First-principles data

We ran MS1 on TaNbRh6 (P4/mmm) and found that its theoretical band gap is 0.00 eV.
When a neutral missing Cs atom (v_Cs) (8-fold site) in Cs3NbO8 (I-42m) (cell size N_atoms = 24) is calculated with r2SCAN, the net magnetic moment of the simulation cell (spin only) is 1 μ_B and the maximum spin magnetic moment on a single atom is 0.086 μ_B.
We ran r2SCAN on neutral antisite Y on the Te sublattice (Y_Te) in Y5SnTe4 (I4/m) (30-atom host supercell, chemical potentials taken from the elemental phases) and found that its formation energy is 5.73 eV.
When an Al-for-Ga substitution (Al_Ga) in La3Ga (P6_3/mmc) (1/6 substitution) is calculated with MACE-MPA-0 (machine-learned potential), the substitution energy E_sub is 0.35 eV.
When Sc6GeTe3S2 (C2) is calculated with r2SCAN, the electronic density of states near the Fermi level (within about 0.4 eV) is 0.488 states/eV per atom, the GH is 44.10 GPa, the polycrystalline Young's modulus (Hill) is 110.3 GPa, the energy of mixing ΔE_mix (reference states: Sc6GeS5 and Sc6GeTe5, both in space group C2/m) is 53.56 meV per atom, the VRH Poisson's ratio is 0.250 and the longitudinal sound speed in the polycrystalline material is 5.181 km/s.
When neutral antisite Ba on the Sr sublattice (Ba_Sr) in BaSrPdAl (R3m) (cell size N_atoms = 28) is calculated with r2SCAN, the electronic density of states near the Fermi level (within about 0.4 eV) is 0.872 states/eV per atom.
When NbRuCu (I4mm) is calculated with r2SCAN+D3(BJ)-ATM, the atomic volume is 14.4 Å^3/atom.
When the (110) facet of Ti3IrRh2 (P4/mmm) (8.2 Å thick layer) is calculated with HSE06, the electronic density of states near the Fermi level (within about 0.2 eV) is 0.480 states/eV per atom.
We ran HSE12 on Mn substituting for Cu in Mg4AuCu (I422) (1 in 4) and found that its electronic density of states near the Fermi level (within about 0.4 eV) is 0.311 states/eV per atom, its spin polarisation in the vicinity of the Fermi level is -5.23 % and its maximum spin magnetic moment on a single atom is 4.447 μ_B.
When KRbCo4Se4 (Cmmm) is calculated with HSE06, the theoretical band gap is 0.00 eV.
We ran r2SCAN+SOC on TiRuRhZn (P4mm) and found that its atomic volume is 13.9 Å^3/atom.
We ran rVV10 on a 2D slab of β-As2Te3 (2-layer) and found that its cleavage energy is 0.49 J/m².